First-principles data

With r2SCAN meta-GGA, we obtain for Ti3MnC2As2 in P3m1 (remark: metallic, and in good metals electrons carry most of the heat) a K/μ of 1.68, a longitudinal sound velocity of 7.05 km s⁻¹, a shear wave velocity of 4.06 km s⁻¹, a Debye-averaged speed of sound of 4.51 km s⁻¹, a Debye characteristic temperature of 574 K and a κL,min of 1.5 W/(m K).

Calculations on La3ZnGe3 in Imm2 with r2SCAN meta-GGA (remark: metallic, and in good metals electrons carry most of the heat) yield a K/μ of 1.53, a longitudinal sound velocity of 4.43 km s⁻¹, a shear wave velocity of 2.62 km s⁻¹, a Debye-averaged speed of sound of 2.90 km s⁻¹, a Debye characteristic temperature of 294 K and a κL,min of 0.62 W/(m K).

With r2SCAN meta-GGA, we obtain for Mg3RuO6 in R-3 (remark: metallic, and in good metals electrons carry most of the heat) a K/μ of 2.29, a longitudinal sound velocity of 7.34 km s⁻¹, a shear wave velocity of 3.86 km s⁻¹, a Debye-averaged speed of sound of 4.31 km s⁻¹, a Debye characteristic temperature of 583 K and a κL,min of 1.7 W/(m K).

Calculations on Rh6IrGa in P4/mmm with r2SCAN meta-GGA (remark: metallic, and in good metals electrons carry most of the heat) yield a K/μ of 1.98, a longitudinal sound velocity of 5.84 km s⁻¹, a shear wave velocity of 3.21 km s⁻¹, a Debye-averaged speed of sound of 3.58 km s⁻¹, a Debye characteristic temperature of 444 K and a κL,min of 1.2 W/(m K).

Calculations on Y4ScMg5 in P4/mmm with r2SCAN meta-GGA (remark: metallic, and in good metals electrons carry most of the heat) yield a K/μ of 1.67, a longitudinal sound velocity of 5.04 km s⁻¹, a shear wave velocity of 2.91 km s⁻¹, a Debye-averaged speed of sound of 3.23 km s⁻¹, a Debye characteristic temperature of 321 K and a κL,min of 0.67 W/(m K).

Calculations on La3Mg2Zn9 in Immm with r2SCAN meta-GGA (remark: metallic, and in good metals electrons carry most of the heat) yield a K/μ of 2.02, a longitudinal sound velocity of 4.13 km s⁻¹, a shear wave velocity of 2.26 km s⁻¹, a Debye-averaged speed of sound of 2.52 km s⁻¹, a Debye characteristic temperature of 275 K and a κL,min of 0.65 W/(m K).

Calculations on cubic Rb2TeBr6 with r2SCAN+rVV10 yield a K/μ of 1.94, a longitudinal sound velocity of 2.59 km s⁻¹, a shear wave velocity of 1.43 km s⁻¹, a Debye-averaged speed of sound of 1.60 km s⁻¹, a Debye characteristic temperature of 147 K and a κL,min of 0.29 W/(m K).

With r2SCAN+rVV10, we obtain for La7Bi3N2 in I4/mmm (remark: metallic, and in good metals electrons carry most of the heat) a K/μ of 2.03, a longitudinal sound velocity of 3.67 km s⁻¹, a shear wave velocity of 2.00 km s⁻¹, a Debye-averaged speed of sound of 2.23 km s⁻¹, a Debye characteristic temperature of 217 K and a κL,min of 0.46 W/(m K).